Relaxed structures from a DFT study of SiMe3(NMe2) adsorbed on α-quartz SiO2(10-10) with 7.6 vicinal silanols per nm²

They can include metastable forms and reference structures, such as a clean host or a free molecule. Learned potentials proposed many of the starting structures, and made any amorphous part.

A slab (C5H35NO70Si31), relaxed in r2SCAN+rVV10 with the first 50 atoms held:
142
Lattice="11.1211 0 0 0.9374 11.7659 0 0 0 30" pbc="T T F"
O 2.27 1.44 5
O 9.13 3.794 5
O 4.869 6.147 5
O 11.729 8.5 5
O 7.468 10.853 5
H 1.326 1.627 5.058
H 8.186 3.98 5.058
H 3.925 6.333 5.058
H 10.785 8.686 5.058
H 6.524 11.04 5.058
H 9.507 0.821 5.15
H 5.245 3.174 5.15
H 0.985 5.527 5.15
H 7.845 7.88 5.15
H 3.584 10.234 5.15
O 10.154 1.363 5.607
O 5.894 3.716 5.607
O 1.633 6.069 5.607
O 8.493 8.422 5.607
O 4.232 10.776 5.607
Si 2.844 0.477 6.166
Si 9.704 2.83 6.166
Si 5.443 5.183 6.166
Si 1.182 7.536 6.166
Si 8.042 9.889 6.166
O 4.239 1.069 6.729
O 11.099 3.422 6.729
O 6.838 5.776 6.729
O 2.577 8.129 6.729
O 9.437 10.482 6.729
O 1.736 0.404 7.335
O 8.596 2.757 7.335
O 4.335 5.111 7.335
O 11.195 7.464 7.335
O 6.935 9.817 7.335
O 6.589 1.14 7.897
O 2.328 3.493 7.897
O 9.188 5.846 7.897
O 4.928 8.199 7.897
O 11.788 10.553 7.897
Si 5.005 1.33 8.123
Si 0.744 3.684 8.123
Si 7.604 6.037 8.123
Si 3.343 8.39 8.123
Si 10.203 10.743 8.123
Si 8.002 1.723 8.425
Si 3.741 4.076 8.425
Si 10.601 6.429 8.425
Si 6.34 8.782 8.425
Si 2.079 11.135 8.425
O 9.008 0.483 8.651
O 4.746 2.837 8.651
O 0.482 5.188 8.654
O 7.343 7.541 8.651
O 3.08 9.894 8.652
O 4.444 0.283 9.223
O 11.323 2.632 9.215
O 7.052 4.994 9.23
O 2.791 7.342 9.219
O 9.62 9.686 9.194
O 0.955 0.153 9.822
O 7.82 2.514 9.816
O 3.545 4.865 9.818
O 10.393 7.21 9.816
O 6.131 9.567 9.817
Si 0.672 1.639 10.389
Si 7.477 3.976 10.406
Si 3.196 6.331 10.403
Si 10.021 8.678 10.383
Si 5.829 11.045 10.412
O 2.029 2.21 11.071
O 8.799 4.555 11.147
O 11.329 9.275 11.118
O 7.168 11.636 11.088
O 4.501 6.895 11.177
O 6.235 3.828 11.428
O 1.917 6.205 11.382
O 8.761 8.535 11.375
O 10.593 1.575 11.455
O 4.604 10.917 11.462
O 8.608 -0.001 12.206
O 2.603 9.314 12.216
O 4.309 2.285 12.432
O 11.137 4.659 12.425
O 6.849 7.004 12.412
Si 7.007 0.127 12.495
Si 2.726 2.559 12.485
Si 9.548 4.913 12.53
Si 1.037 9.6 12.457
Si 10.033 0.612 12.627
Si 5.263 7.239 12.558
Si 5.784 2.912 12.687
Si 1.478 5.321 12.664
Si 8.305 7.684 12.679
Si 4.021 9.996 12.66
O 6.806 1.696 12.922
O 2.525 4.111 12.864
O 9.343 6.463 12.911
O 11.993 11.151 12.87
O 5.022 8.772 12.983
O 2.092 1.627 13.678
O 8.992 3.951 13.736
O 11.634 8.647 13.687
O 7.463 10.929 13.653
O 4.74 6.244 13.754
H 1.149 1.723 13.888
H 10.694 8.692 13.924
H 8.034 9.558 13.857
H 3.5 11.752 13.92
O 10.092 1.461 14.013
H 9.679 2.349 13.987
O 5.917 3.808 14.039
H 8.049 4.006 13.961
H 5.481 4.687 14.02
O 1.641 6.212 14.006
H 3.798 6.277 13.986
H 1.224 7.1 13.991
O 8.424 8.616 13.982
O 3.856 10.846 14.02
H 7.122 11.321 14.943
H 9.841 10.87 15.12
H 7.698 2.041 15.364
H 4.011 0.426 15.602
H 5.272 1.674 15.683
H 5.461 9.925 15.774
N 6.867 11.462 16.04
C 4.899 0.758 16.136
C 9.729 10.723 16.196
H 7.064 9.374 16.292
C 7.85 1.882 16.434
H 9.494 9.672 16.369
C 6.305 10.144 16.428
H 8.892 2.126 16.654
H 10.696 10.939 16.658
Si 7.51 0.113 16.869
H 7.211 2.582 16.974
H 4.645 0.947 17.182
H 5.973 10.164 17.467
C 8.184 11.64 18.698
H 8.037 10.59 18.96
H 6.394 0.444 19.073
H 8.131 0.223 19.237

A slab (C5H35NO70Si31), relaxed in r2SCAN+rVV10 with the first 50 atoms held:
142
Lattice="11.1211 0 0 0.9374 11.7659 0 0 0 30" pbc="T T F"
O 2.27 1.44 5
O 9.13 3.794 5
O 4.869 6.147 5
O 11.729 8.5 5
O 7.468 10.853 5
H 1.326 1.627 5.058
H 8.186 3.98 5.058
H 3.925 6.333 5.058
H 10.785 8.686 5.058
H 6.524 11.04 5.058
H 9.507 0.821 5.15
H 5.245 3.174 5.15
H 0.985 5.527 5.15
H 7.845 7.88 5.15
H 3.584 10.234 5.15
O 10.154 1.363 5.607
O 5.894 3.716 5.607
O 1.633 6.069 5.607
O 8.493 8.422 5.607
O 4.232 10.776 5.607
Si 2.844 0.477 6.166
Si 9.704 2.83 6.166
Si 5.443 5.183 6.166
Si 1.182 7.536 6.166
Si 8.042 9.889 6.166
O 4.239 1.069 6.729
O 11.099 3.422 6.729
O 6.838 5.776 6.729
O 2.577 8.129 6.729
O 9.437 10.482 6.729
O 1.736 0.404 7.335
O 8.596 2.757 7.335
O 4.335 5.111 7.335
O 11.195 7.464 7.335
O 6.935 9.817 7.335
O 6.589 1.14 7.897
O 2.328 3.493 7.897
O 9.188 5.846 7.897
O 4.928 8.199 7.897
O 11.788 10.553 7.897
Si 5.005 1.33 8.123
Si 0.744 3.684 8.123
Si 7.604 6.037 8.123
Si 3.343 8.39 8.123
Si 10.203 10.743 8.123
Si 8.002 1.723 8.425
Si 3.741 4.076 8.425
Si 10.601 6.429 8.425
Si 6.34 8.782 8.425
Si 2.079 11.135 8.425
O 9.002 0.481 8.652
O 4.747 2.836 8.651
O 0.485 5.191 8.65
O 7.342 7.541 8.654
O 3.081 9.894 8.652
O 4.422 0.272 9.191
O 11.308 2.639 9.228
O 7.061 4.986 9.217
O 2.792 7.345 9.227
O 9.654 9.696 9.22
O 0.924 0.153 9.816
O 7.811 2.508 9.821
O 3.56 4.866 9.816
O 10.404 7.217 9.818
O 6.135 9.564 9.816
Si 0.614 1.626 10.418
Si 7.535 3.994 10.392
Si 3.221 6.33 10.402
Si 10.056 8.683 10.404
Si 5.757 11.031 10.381
O 1.944 2.2 11.122
O 8.898 4.567 11.063
O 4.542 6.91 11.142
O 7.059 11.626 11.128
O 11.363 9.24 11.18
O 1.976 6.19 11.421
O 8.775 8.559 11.381
O 4.485 10.883 11.357
O 10.497 1.5 11.453
O 6.351 3.936 11.477
O 4.344 2.359 12.154
O 9.448 11.662 12.24
O 11.172 4.646 12.43
O 6.876 7.014 12.432
O 2.589 9.364 12.431
Si 6.944 0.185 12.471
Si 2.755 2.478 12.503
Si 9.589 4.919 12.478
Si 5.286 7.27 12.528
Si 5.757 2.963 12.626
Si 1 9.595 12.561
Si 9.93 0.586 12.665
Si 1.529 5.27 12.676
Si 8.337 7.679 12.665
Si 4.047 10.044 12.674
O 6.779 1.737 12.881
O 2.547 4.053 12.91
O 9.387 6.47 12.862
O 5.084 8.822 12.903
O 11.88 11.132 12.97
O 2.323 1.546 13.708
O 8.962 3.988 13.675
O 4.715 6.313 13.733
O 7.349 10.998 13.697
O 11.599 8.604 13.761
H 2.873 0.175 13.861
H 9.444 2.35 13.929
H 8.022 4.084 13.891
H 3.766 6.368 13.936
H 6.4 11.026 13.908
O 9.783 1.438 14.024
O 5.764 3.799 14.02
H 5.362 4.691 13.983
O 1.664 6.167 14.03
H 1.225 7.045 14.015
O 8.501 8.57 14.007
H 10.657 8.639 13.995
H 8.077 9.456 13.996
O 4.197 10.989 13.964
H 2.023 2.158 14.967
H 0.502 4 15.258
H 1.912 11.487 15.308
H 2.772 4.429 15.568
H 10.889 2.494 15.832
H 3.911 3.123 15.934
H 4.077 0.433 15.979
N 1.87 2.577 15.997
C 0.541 3.232 16.03
C 2.955 3.566 16.207
C 1.726 11.633 16.373
H 10.868 0.171 16.49
H 1.854 10.668 16.87
C 3.745 0.547 17.012
H 0.382 3.703 17.002
Si 1.975 1.097 17.081
H 2.977 3.891 17.249
H 4.416 1.236 17.527
H 4.778 11.334 17.488
C 1.496 1.646 18.796
H 0.451 1.955 18.854
H 2.118 2.464 19.164
H 1.625 0.808 19.487

A slab (C5H35NO70Si31), relaxed in r2SCAN+rVV10 with the first 50 atoms held:
142
Lattice="11.1211 0 0 0.9374 11.7659 0 0 0 30" pbc="T T F"
O 2.27 1.44 5
O 9.13 3.794 5
O 4.869 6.147 5
O 11.729 8.5 5
O 7.468 10.853 5
H 1.326 1.627 5.058
H 8.186 3.98 5.058
H 3.925 6.333 5.058
H 10.785 8.686 5.058
H 6.524 11.04 5.058
H 9.507 0.821 5.15
H 5.245 3.174 5.15
H 0.985 5.527 5.15
H 7.845 7.88 5.15
H 3.584 10.234 5.15
O 10.154 1.363 5.607
O 5.894 3.716 5.607
O 1.633 6.069 5.607
O 8.493 8.422 5.607
O 4.232 10.776 5.607
Si 2.844 0.477 6.166
Si 9.704 2.83 6.166
Si 5.443 5.183 6.166
Si 1.182 7.536 6.166
Si 8.042 9.889 6.166
O 4.239 1.069 6.729
O 11.099 3.422 6.729
O 6.838 5.776 6.729
O 2.577 8.129 6.729
O 9.437 10.482 6.729
O 1.736 0.404 7.335
O 8.596 2.757 7.335
O 4.335 5.111 7.335
O 11.195 7.464 7.335
O 6.935 9.817 7.335
O 6.589 1.14 7.897
O 2.328 3.493 7.897
O 9.188 5.846 7.897
O 4.928 8.199 7.897
O 11.788 10.553 7.897
Si 5.005 1.33 8.123
Si 0.744 3.684 8.123
Si 7.604 6.037 8.123
Si 3.343 8.39 8.123
Si 10.203 10.743 8.123
Si 8.002 1.723 8.425
Si 3.741 4.076 8.425
Si 10.601 6.429 8.425
Si 6.34 8.782 8.425
Si 2.079 11.135 8.425
O 9.002 0.481 8.652
O 4.747 2.836 8.651
O 0.485 5.191 8.65
O 7.342 7.541 8.654
O 3.081 9.894 8.652
O 4.421 0.272 9.191
O 11.308 2.64 9.228
O 7.061 4.987 9.218
O 2.792 7.345 9.227
O 9.654 9.696 9.221
O 0.924 0.153 9.816
O 7.811 2.508 9.821
O 3.56 4.866 9.816
O 10.404 7.217 9.818
O 6.135 9.564 9.816
Si 0.613 1.626 10.418
Si 7.535 3.994 10.392
Si 3.221 6.33 10.402
Si 10.056 8.683 10.404
Si 5.756 11.031 10.381
O 1.942 2.2 11.123
O 8.897 4.567 11.064
O 4.542 6.909 11.143
O 7.059 11.627 11.127
O 11.363 9.239 11.181
O 1.976 6.188 11.421
O 8.774 8.559 11.381
O 4.486 10.883 11.357
O 10.495 1.499 11.452
O 6.35 3.936 11.476
O 4.343 2.358 12.154
O 9.447 11.661 12.24
O 11.172 4.647 12.432
O 6.875 7.013 12.432
O 2.589 9.365 12.432
Si 6.943 0.185 12.47
Si 2.754 2.477 12.504
Si 9.588 4.92 12.479
Si 5.286 7.269 12.529
Si 5.756 2.962 12.626
Si 1 9.595 12.561
Si 9.929 0.586 12.664
Si 1.529 5.269 12.677
Si 8.336 7.68 12.665
Si 4.048 10.044 12.674
O 6.778 1.737 12.881
O 2.546 4.051 12.913
O 9.387 6.471 12.862
O 5.085 8.821 12.903
O 11.879 11.132 12.969
O 2.321 1.542 13.707
O 8.96 3.988 13.675
O 4.715 6.313 13.733
O 7.347 10.997 13.696
O 11.6 8.605 13.761
H 2.875 0.175 13.861
H 9.442 2.35 13.927
H 8.02 4.084 13.89
H 3.766 6.368 13.937
H 6.399 11.027 13.908
O 9.782 1.438 14.023
O 5.763 3.798 14.02
H 5.36 4.69 13.984
O 1.665 6.167 14.03
H 1.226 7.045 14.016
O 8.501 8.571 14.006
H 10.657 8.639 13.995
H 8.076 9.456 13.995
O 4.199 10.989 13.965
H 2.004 2.133 14.967
H 0.502 3.986 15.238
H 1.943 11.401 15.32
H 2.78 4.387 15.575
H 10.863 2.502 15.835
H 3.896 3.063 15.949
H 4.03 0.359 16.044
N 1.846 2.549 15.998
C 0.529 3.23 16.022
C 2.945 3.522 16.215
H 10.827 0.177 16.379
C 1.682 11.607 16.359
H 1.745 10.666 16.913
H 0.378 3.717 16.986
C 3.68 0.504 17.068
Si 1.915 1.072 17.089
H 2.966 3.846 17.258
H 4.351 1.197 17.578
H 4.691 11.302 17.57
C 1.396 1.633 18.789
H 0.349 1.939 18.82
H 2.006 2.458 19.162
H 1.513 0.803 19.49

A slab (C5H35NO70Si31), relaxed in r2SCAN+rVV10 with the first 50 atoms held:
142
Lattice="11.1211 0 0 0.9374 11.7659 0 0 0 30" pbc="T T F"
O 2.27 1.44 5
O 9.13 3.794 5
O 4.869 6.147 5
O 11.729 8.5 5
O 7.468 10.853 5
H 1.326 1.627 5.058
H 8.186 3.98 5.058
H 3.925 6.333 5.058
H 10.785 8.686 5.058
H 6.524 11.04 5.058
H 9.507 0.821 5.15
H 5.245 3.174 5.15
H 0.985 5.527 5.15
H 7.845 7.88 5.15
H 3.584 10.234 5.15
O 10.154 1.363 5.607
O 5.894 3.716 5.607
O 1.633 6.069 5.607
O 8.493 8.422 5.607
O 4.232 10.776 5.607
Si 2.844 0.477 6.166
Si 9.704 2.83 6.166
Si 5.443 5.183 6.166
Si 1.182 7.536 6.166
Si 8.042 9.889 6.166
O 4.239 1.069 6.729
O 11.099 3.422 6.729
O 6.838 5.776 6.729
O 2.577 8.129 6.729
O 9.437 10.482 6.729
O 1.736 0.404 7.335
O 8.596 2.757 7.335
O 4.335 5.111 7.335
O 11.195 7.464 7.335
O 6.935 9.817 7.335
O 6.589 1.14 7.897
O 2.328 3.493 7.897
O 9.188 5.846 7.897
O 4.928 8.199 7.897
O 11.788 10.553 7.897
Si 5.005 1.33 8.123
Si 0.744 3.684 8.123
Si 7.604 6.037 8.123
Si 3.343 8.39 8.123
Si 10.203 10.743 8.123
Si 8.002 1.723 8.425
Si 3.741 4.076 8.425
Si 10.601 6.429 8.425
Si 6.34 8.782 8.425
Si 2.079 11.135 8.425
O 9.004 0.483 8.65
O 0.485 5.191 8.649
O 4.746 2.836 8.653
O 7.342 7.541 8.655
O 3.082 9.895 8.652
O 4.419 0.274 9.195
O 11.326 2.644 9.241
O 7.059 4.983 9.212
O 2.792 7.345 9.224
O 9.648 9.696 9.217
O 0.926 0.153 9.817
O 7.816 2.507 9.82
O 3.547 4.862 9.818
O 10.403 7.219 9.816
O 6.128 9.564 9.815
Si 0.609 1.62 10.427
Si 7.538 3.994 10.387
Si 3.206 6.329 10.404
Si 10.051 8.684 10.402
Si 5.756 11.031 10.383
O 8.898 4.574 11.054
O 7.06 11.627 11.123
O 1.939 2.161 11.167
O 4.528 6.896 11.151
O 11.358 9.248 11.173
O 10.482 1.504 11.446
O 1.949 6.201 11.409
O 8.77 8.559 11.378
O 4.493 10.887 11.374
O 6.342 3.926 11.458
O 4.347 2.366 12.205
O 9.449 11.646 12.233
O 11.167 4.643 12.435
O 6.874 7.008 12.418
O 2.581 9.357 12.413
Si 6.948 0.177 12.467
Si 2.76 2.532 12.507
Si 9.581 4.916 12.479
Si 5.284 7.254 12.531
Si 5.781 2.967 12.632
Si 0.994 9.603 12.554
Si 9.922 0.588 12.663
Si 1.51 5.298 12.682
Si 8.334 7.676 12.662
Si 4.04 10.023 12.669
O 6.786 1.73 12.875
O 2.558 4.096 12.889
O 9.385 6.469 12.856
O 5.077 8.806 12.904
O 11.895 11.147 12.95
O 2.303 1.61 13.742
O 8.937 3.978 13.653
O 4.735 6.295 13.74
O 7.349 10.993 13.693
O 11.586 8.622 13.756
H 2.854 0.097 13.906
H 8.007 4.095 13.9
H 6.408 11.037 13.928
O 9.772 1.427 14.022
H 9.441 2.343 13.955
O 5.829 3.817 14.014
H 5.425 4.711 13.982
O 1.656 6.195 14.027
H 3.791 6.338 13.967
H 1.211 7.069 14.025
O 8.492 8.565 14.004
H 10.648 8.665 14.002
H 8.067 9.448 13.998
O 4.18 10.947 13.983
H 2.407 1.985 14.765
H 11.115 3.419 15.28
H 0.61 0.132 15.4
H 3.972 3.854 15.624
H 4.584 1.593 15.848
H 2.303 4.392 15.861
N 2.635 2.324 16.16
C 3.078 3.726 16.237
H 3.428 0.386 16.431
C 11.018 3.286 16.359
C 0.58 0.259 16.483
C 3.741 1.425 16.526
H 9.985 2.988 16.551
H 10.672 0.069 16.799
H 11.186 4.252 16.839
H 2.152 11.263 16.943
Si 1.074 1.982 16.97
H 3.328 4.013 17.266
H 4.089 1.606 17.549
C 1.298 2.108 18.822
H 1.675 3.089 19.122
H 1.983 1.349 19.205
H 0.338 1.963 19.324
